## ZrAuSb2 [Amm2]
DFT (r2SCAN) results
width of the hyperbolic region: 0.00 eV
average imaginary part of the interband relative permittivity (800–2500 nm): 29

## Sc3HfAl8 [R3m]
DFT (r2SCAN) results
shortest Al–Al distance: 2.64 Å
closest Sc–Al contact distance: 3.09 Å
closest Hf–Al contact distance: 3.10 Å

## C9H9NO4 [P-1]
r2SCAN+rVV10 results
modulus of rigidity (G): 5.5 GPa
elastic modulus: 14.3 GPa
lateral contraction ratio ν: 0.31
calculated density: 1.55 g/cm3
inverse volume compressibility: 11.5 GPa
universal anisotropy index A^U: 3.3

## TlP3O9 [Cc]
DFT (r2SCAN) results
m* of holes at 12° from the a-axis: 2.5 m_0
effective mass of holes at 12° to the ab-plane normal: 10 m_0
m*h,b: 17 m_0

## MoNi2Rh6 [C2/m]
DFT (r2SCAN) results
net spin moment: 0.16 Bohr magnetons per atom

## Rb2TbErTe4 [P2/m]
r2SCAN+rVV10 shifted to the HSE06 gap results
n∞: 2.48
ε∞: 6.14
refractive index n (λ = 589 nm): 2.77
Δn (long-wavelength limit): 0.152
Δn at 589 nm: 0.278
E_onset (direct absorption, α = 1/μm): 2.87 eV

## Ta2O5 (tantalum pentoxide) [Pmmn]
DFT (r2SCAN) results
modulus of rigidity (G): 61.5 GPa
elastic modulus: 168 GPa
lateral contraction ratio ν: 0.37
calculated density: 7.59 g/cm3
inverse volume compressibility: 213 GPa
universal anisotropy index A^U: 3.1
expt.: Ta2O5 (phase not stated): shear modulus 58 GPa (effective C44 of textured sputtered film, surface acoustic waves), Young's modulus 133 GPa (film, dual ion beam sputtered), Poisson's ratio 0.23 (deposited film); Ta2O5 (α, orthorhombic (low)): density 8.3 g/cm³

## KAu3Si2 [C2/m]
DFT (r2SCAN) results
imaginary part of the dielectric constant due to interband transitions at 0.5 eV: 6.3
imaginary part of the dielectric constant due to interband transitions at 0.75 eV: 8.7
imaginary part of the dielectric constant due to interband transitions at 1 eV: 9.1
imaginary part of the dielectric constant due to interband transitions at 1.25 eV: 13
imaginary part of the dielectric constant due to interband transitions at 1.5 eV: 20
imaginary part of the dielectric constant due to interband transitions at 2 eV: 20